Simulation summary

With DFT (PBE), we obtain for substitutional Bi on the W site (site 3 of 3) in W3MoSSe7 (space group P3m1) (substituted fraction x = 1/9) (remark: doubtful: it includes the strain energy of another functional's geometry) an energy of substitution of 4.66 eV.

With LAK, we obtain for substitutional Mo in bcc Fe (substituted fraction x = 1/32) (remark: doubtful: it includes the strain energy of another functional's geometry) an energy of substitution of 0.78 eV.

With DFT (r2SCAN), we obtain for substitutional Hf on the Nb site in TaNbP4 (space group Cm) (substituted fraction x = 1/6) an energy of substitution of -0.01 eV.

Calculations on Ta substituting for Zr in ZrTi2N3 (space group P-3m1) (1 in 4) with DFT (r2SCAN) yield an energy of substitution of 1.60 eV.

Calculations on substitutional In on the Cd site in CdZn5STe5 (space group P3m1) (substituted fraction x = 1/4) with SevenNet-0+D3(BJ) (machine-learned potential) yield an energy of substitution of 0.00 eV.

Calculations on substitutional As on the Sn site (8-fold site) in Ba5Sn3 (space group Fmmm) (substituted fraction x = 1/12) with DFT (PBE) (remark: doubtful: it includes the strain energy of another functional's geometry) yield an energy of substitution of -0.68 eV.

Calculations on substitutional I on the S site in a sheet of GeSSe (substituted fraction x = 1/12) with PET-OMat-S (machine-learned potential) yield an energy of substitution of -0.35 eV.

Calculations on substitutional Bi on the Sn site in La2CaSnO6 (space group R-3) (substituted fraction x = 1/4) with DFT (PBE) yield an energy of substitution of 2.87 eV.

Calculations on As substituting for C in Ti2CO2 (space group I-4m2) (1 in 5) with PET-OMat-S+D3(BJ) (machine-learned potential) yield an energy of substitution of -1.23 eV.

With AM05, we obtain for substitutional Al on the Si site in Si4Ge3C (space group P-43m) (substituted fraction x = 1/16) (remark: doubtful: it includes the strain energy of another functional's geometry) an energy of substitution of 0.17 eV.

With DFT (PBEsol), we obtain for substitutional N on the C site (site 4 of 4) in Sn2Si3C4Ge (space group Cm) (substituted fraction x = 1/12) an energy of substitution of -0.54 eV.

With DFT (LDA), we obtain for substitutional In on the Si site (site 2 of 4) in Zr3TiSi4 (space group Pm) (substituted fraction x = 1/16) (remark: doubtful: it includes the strain energy of another functional's geometry) an energy of substitution of 1.99 eV.